formula  space group  system  method  remark  result
a-SiO2 slab with 4.1 surface OH per nm²  -  bis(tert-butylimido)bis(dimethylamido)molybdenum adsorbed on a full inhibitor layer of trimethoxy(propyl)silane (bound by Si(nPr)(OMe)3 + H* → SiC5H13O2* + CH4O; 2.8 per nm²), 1.45 nm² slab cell, gas phase at 10 Pa  transition-state theory on HSE06-D3(BJ)//r²SCAN+rVV10  not checked against measurements; one patch of a glass that a learned potential made; the slab has a lower form; with estimated vibrations  log10 of the equilibrium fractional coverage by the intact molecule, ignoring reactions (250 °C) -8.9
an O vacancy in amorphous In-Zn oxide (In:Zn = 2:1)  -  168-atom sample no. 5  HSE06  a learned potential made the glass; not checked against measurements; corrected for the glass's own relaxation  long-range migration barrier from the deepest site (charge +2) 1.07 eV
fluorinated monoclinic HfO2(001), with 7.6 bridging F per nm²  -  etch step *HfF2 + *O + HF(g) + HF(g) → *HfF2-F + *O-H + HF(g) (HF splitting its H-F bond over HfF2 and O, with a second HF as the proton's relay), 1.06 nm² cell  RPBE//r²SCAN+rVV10  not checked against measurements; the surface is metastable, as it has a lower form  co-adsorption energy of both molecules before reaction (negative if bound) -0.69 eV; reaction energy (from the separated reactants to the separated products) -0.98 eV; reaction energy (from the separated reactants to the adsorbed products, before desorption) -1.31 eV; desorption energy of the gaseous product 0.33 eV
AlN(0001), with NH2 on three in four of the top Al atoms and NH3 on the rest  -  (1-ethyl-1,4-cyclohexadiene)(ethylbenzene)ruthenium adsorbed, 1.00 nm² cell  r²SCAN+rVV10  crowded by its periodic images; the polar slab has an unscreened field  change in the cell's dipole moment on adsorption (positive if its positive end points outward) -0.02 e Å; zero-point correction to the adsorption energy 0.01 eV; harmonic entropy of adsorption (250 °C, 1 bar) -197 J/(mol K)
rock-salt TiN  #225  (Nb_Ti–V_Ti) defect complex, at the global minimum of its migration energy profile  r2SCAN  not checked against measurements  lowest principal value of the elastic dipole (positive if it expands the crystal) -1.7 eV; middle principal value of the elastic dipole (positive if it expands the crystal) -0.9 eV; highest principal value of the elastic dipole (positive if it expands the crystal) -0.3 eV
yttrium aluminum garnet (Y3Al5O12)  -  S_O center  DD-RSH-CAM  this charge state isn't settled  distance from the S atom to its nearest neighbour, Al (charge -1) 2.11 Å; displacement of the S atom from the lattice site (charge -1) 0.17 Å
non-crystalline In-Zn oxide of metal composition In:Zn = 1:1  -  O atom (bonded to 3 In and 1 Zn; 2.70 Å from the defect) at an O vacancy holding two H (charge +2; as one H on metal and a hydroxyl; the missing O was bonded to 3 In and 1 Zn; nearest metals Zn at 1.9 Å, In at 2.2 Å, In at 2.2 Å, In at 2.7 Å and Zn at 3.3 Å)  LAK on r²SCAN geometries  such values missed their lab check; a learned potential made the glass; the structure isn't a minimum in HSE06  quadrupole coupling C_Q of ¹⁷O 1.01 MHz
SiHN(C(CH3)(NCH3))(CH3)* → SiN(C(CH3)(NCH3))(CH3)* + H* on the Ru(0001) surface  -  -  rev-vdW-DF2  -  Si-H distance in the transition state (breaking bond) 2.10 Å; magnitude of the transition state's imaginary frequency (rigid slab) 357 cm-1; net Bader charge on the adsorbate in the transition state -0.26 e; zero-point correction to the forward barrier -0.08 eV
diamond cubic Si  #227  (S_Si–Zn_Si) defect complex, in the q = 0 charge state  r2SCAN  such values missed their lab check; one k-point can split like atoms by about 0.3 eV; the frozen core may make Si's shifts 10 to 20% too large  initial-state Si 2p binding-energy shift from the perfect crystal (mean over 3 atoms 3.0 Å from the defect's centre, the lower in value of 2 sorts there) -0.72 eV; initial-state Si 2p binding-energy shift from the perfect crystal (mean over 3 atoms 3.0 Å from the defect's centre, the higher in value of 2 sorts there) 1.04 eV; initial-state Si 2p binding-energy shift from the perfect crystal (mean over 2 atoms 4.0 Å from the defect's centre) 0.16 eV; initial-state Si 2p binding-energy shift from the perfect crystal (mean over 3 atoms 4.9 Å from the defect's centre, the lower in value of 2 sorts there) -0.18 eV; initial-state Si 2p binding-energy shift from the perfect crystal (mean over 3 atoms 4.9 Å from the defect's centre, the higher in value of 2 sorts there) 0.18 eV
amorphous InGaZnO4 with a low mass density of 5.53 g cm⁻³  -  O atom (bonded to 2 Ga and 1 Zn at 1.83 to 1.93 Å), defect-free quenched configuration #3  r2SCAN  such values missed their lab check; a learned potential made the glass  quadrupole coupling C_Q of ¹⁷O 4.79 MHz; field-gradient asymmetry η 0.66
4H-SiC(0001) with bilayer-height steps and H termination away from the reaction site  -  reaction AlCl3(g) → AlCl2* + Cl* (dissociative adsorption) at two neighbouring atoms of a step's edge (bare C and bare C), in-plane supercell area 2.62 nm²  rev-vdW-DF2//r²SCAN+rVV10  not checked against measurements  reaction energy (from the separated reactants to the product) -1.86 eV
adatom of H on free-standing monolayer MoS2 (2H) under 2% biaxial tension  -  -  HSE06  -  most stable charge with Fermi level in mid gap 1 e; highest stable charge 1 e; lowest stable charge 0.00 e
alpha-Al2O3  -  Ba_Al center  HSE06  a lower state may be missing; the host's gap may be too narrow; not checked against measurements  transition level above valence band (+2/+1) 0.83 eV; transition level below conduction band (+2/+1) 7.28 eV; transition level above valence band (+1/0) 1.27 eV; transition level below conduction band (+1/0) 6.84 eV; transition level above valence band (0/-1) 1.73 eV; transition level below conduction band (0/-1) 6.38 eV
bare NiSi(010), in the setting Pnma, whose b is the shortest axis  -  surface Si atom (bonded to 4 Ni and Si, and to C of the adsorbate; 0.1 Å above the adsorbate-free surface's top heavy atom) beside intact adsorbed hexafluoroacetylacetone (enol), coverage 0.89 per nm²  r²SCAN on r²SCAN+rVV10 geometries  the thin slab distorts; the surface is metastable, as it has a lower form  Bader charge of Si (ground state) 0.70 e; Bader charge of Si (with the core hole, counting its charge) -0.18 e
the gas-phase dissociative ionization e⁻ + C2H6 → CH3⁺ + CH3 + 2 e⁻  -  parent molecule: ethane  CCSD(T)//ωB97X-D3(BJ)  -  thermochemical threshold energy at 0 K 13.58 eV
gas-phase dissociation ZnH(OMe) → ZnH + OCH3  -  -  ωB97M-V//ωB97X-D3(BJ)  not checked against measurements  bond dissociation energy at 0 K 3.65 eV
cubic Ir  #225  S_i center, S absorbed from S2 gas into its preferred site, coordinated to 6 Ir  PBEsol on rescaled r²SCAN geometries  not checked against measurements; the small cell strains the interstitial, raising its energy  solution energy (without zero-point energy) 4.21 eV; solution energy (with zero-point energy from r2SCAN) 4.28 eV
amorphous Si3N4 with 4.3 NH2 and 4.3 NH per nm²  -  reaction NH2* + aniline → NHPh* + NH3, 1.16 nm² cell  optB88-vdW//r²SCAN+rVV10  r2SCAN+rVV10 missed its lab check on barriers; its edge-sharing tetrahedra may be unusually reactive; one patch of a glass that a learned potential made; the slab has a lower form  transition-state energy (relative to the separated reactants) 0.80 eV
clean (110) surface of tungsten  -  reaction [C2H3O2]* + HfCl4 → Cl* + [C2H3O2]HfCl3* at a full inhibitor layer of acetic acid (bound by AcOH → C2H3O2* + ½ H2; 7.4 per nm²), less one molecule per cell,, 1.48 nm² slab cell, gas phase at 10 Pa  transition-state theory on r²SCAN+rVV10  not checked against measurements; with estimated vibrations  Arrhenius activation energy of the reaction from the adsorbed state (250 °C) 0.97 eV; log10 of the prefactor of the reaction from the adsorbed state in s⁻¹ (250 °C) 11.3; log10 of the rate constant of the reaction from the adsorbed state in s⁻¹ (250 °C) 1.9; log10 of the reverse rate constant in s⁻¹ (250 °C) 10.1; log10 of the forward rate per site in s⁻¹, ignoring the reverse reaction (250 °C) -8.0
the Σ57 (445)[1-10] symmetric tilt grain boundary in fcc Cu  -  -  PBEsol + Landauer transport  the same calculation in r2SCAN missed its lab check; a lower structure may exist  specific resistance 0.104 fΩ m²; mean electron reflection probability 10.4 %; Landauer conductance per area 0.9985 ×10¹⁵ S/m²
aqueous reaction HF + H10Si5 (SMILES [SiH2]1[SiH2][SiH2][SiH2][SiH2]1) → SiH2F(SiH2SiH2SiH2SiH3)  -  un-ionized molecules at 1 M in pure water, without explicit solvation  ωB97M-V/C-PCM//B3LYP-D4  checked against only a few measurements  Gibbs energy of reaction at 25 °C -85.3 kJ/mol
wurtzite GaN  P63mc  F on N's site, charge +2, no free-carrier scattering, averaged over directions  HSE06 (partly with r²SCAN force constants) + T-matrix and Boltzmann transport  the same calculation in r2SCAN missed its lab check on dopants that give free carriers; the defect's scattering is probably a little low  lattice thermal conductivity at 300 K (1e17 defects/cm³) 238 W/(m K); lattice thermal conductivity at 300 K (1e18 defects/cm³) 233 W/(m K); lattice thermal conductivity at 300 K (1e19 defects/cm³) 201 W/(m K); lattice thermal conductivity at 300 K (1e20 defects/cm³) 118 W/(m K); lattice thermal conductivity at 300 K (1e21 defects/cm³) 51.7 W/(m K)
breaking of the Ga-N bond in [Ga(OH)3-NH2]⁻ (a model cluster for GaN under alkaline conditions) by H3PO4 in aqueous solution  -  3 additional explicit waters, etchant concentration 1 mol/L, via initial coordination of the entering group to the metal  ωB97M-V/C-PCM//B3LYP-D4  this method missed its lab check; the metal has fewer neighbors than in many solids, so may react far more easily than its film; the metal may hold too few waters; ωB97M-V's barriers on metals are below measured ones  Gibbs energy barrier at 25 °C (largest rise from the reactants or any minimum reached first) 21.5 kJ/mol; log10 of the Eyring rate per bond in s⁻¹ (25 °C, 1 mol/L of etchant) 9.0
non-crystalline SiOₓ of composition x = 1.75 (Si40O70 cell)  -  reaction Si-O + H2O → Si-OH + H-O of one molecule with one Si-O bond, at one 1.64 Å bond picked for a low transition state and for a low product, with the attacked Si bonded to 3 O and 1 Si, and the leaving O to 2 Si at an angle of 139° to the bond  r²SCAN+rVV10  this method missed its lab check on reaction energies; the glass is a bond-switching model  reaction energy (from the free gas and the empty glass, negative if favourable) -0.71 eV